First-principles data

Compound, Space group, System, Theory, Remark, Result
BeTlSbCl6, P3, "atomically thin sheet, 1-layer-thick film", LDA, doubtful, CBM depth below vacuum 1.64 eV
Mg2Sc2MnS6, C2/m, -, PBEsol, doubtful: the gap is so narrow that the bands may be inverted, hole effective mass mh* harmonically averaged over directions 1.375 m₀
Lu2O2S, P-3m1, "neutral O vacancy, 30-atom cell", DD-PBE0+SOC, -, calculated highest occupied to lowest unoccupied eigenvalue gap 2.296 eV
Ti4Co5Ag(110), P4/mmm, 8.4 Å thick layer, PBEsol, -, work function Φ 4.37 eV
Ir8Pd, I4/mmm, "(001) surface, 3.8 Å film", r2SCAN, -, mean nearest-neighbour distance 2.583 angstrom; slab thickness between the outermost nuclei 2.381 angstrom; closest atom–atom distance 2.551 angstrom
zinc telluride (ZnTe), P6422, "Zr atom occupying a Zn lattice site (Zr_Zn), 1/12 substitution", r2SCAN, -, unit cell dimension a 4.306 angstrom; cell parameter along the c axis 9.879 angstrom; average distance from the dopant site to its 4 nearest neighbors 2.867 angstrom; ΔV_atom/V_atom 2.485 %
Sr2Pd4ZnP3, P-4m2, "Cd atom occupying a Pd lattice site (Cd_Pd) (site 1 of 3), 1/16 substitution", r2SCAN, -, density of states N(E) averaged over approximately EF ± 0.4 eV 0.429 states/eV per atom
K2NiF4-type C2S, -, "Pd atom occupying a Ca lattice site (Pd_Ca), 1/10 substitution", r2SCAN, -, net magnetic moment of the simulation cell (spin only) 1.999 Bohr magnetons; highest spin magnetic moment among all atomic sites 1.324 Bohr magnetons
Ba3Fe2BiO9, P-3m1, "neutral Ba vacancy defect (Vac_Ba) (site 1 of 2), 30 atoms per supercell", r²SCAN+rVV10, -, density of states N(E) averaged over approximately EF ± 0.4 eV 0.259 states/eV per atom; spin polarization P close to the Fermi level -21.99 %; net magnetic moment of the simulation cell (spin only) 13.23 Bohr magnetons; highest spin magnetic moment among all atomic sites 2.974 Bohr magnetons
Co4Ni5, I4/mmm, "(001) surface, 3.5 Å film", HISS, "doubtful: the run may have ended in a false, metastable or unconverged electronic or spin state", work function Φ 3.99 eV
Pd8Te7Cl, P-3m1, dopants on mutually distant sites, LDA, -, density of states N(E) averaged over approximately EF ± 0.4 eV 0.543 states/eV per atom
TiW2NbO8, -, "film with its surfaces parallel to the (010) planes, with a thickness of about 10 Å, orientation given in the ordered crystal's own axes", HSE06, -, work function Φ 4.86 eV
ordered Ge0.5Si0.5O2, Pmmm, -, SCAN+rVV10, -, electron band mass 0.37 m₀
Sn2HgS3, I4/mmm, -, r2SCAN, -, mean atomic volume 23.2 A^3/atom
Zr4Ta2C5, C2/m, -, MS-B86bl, -, density of states N(E) averaged over approximately EF ± 0.4 eV 0.283 states/eV per atom
Ag4Zn2SnSiO8, P1, -, r2SCAN, -, electron band mass 0.26 m₀